| Compound | Symmetry | Method | Total magnetic moment per atom [μB per atom] |
|---|---|---|---|
| Ba$_{3}$SrO$_{3}$ | P-1 | DFT-r2SCAN | 0.00 |
| KCdOF | P6$_{3}$mc | r2SCAN+rVV10 | 0.00 |
| Ti$_{5}$Ge$_{3}$ | P6$_{3}$/mcm | DFT-r2SCAN | 0.00 |
| ScGeBO$_{5}$ | C2/c | r2SCAN+rVV10 | 0.00 |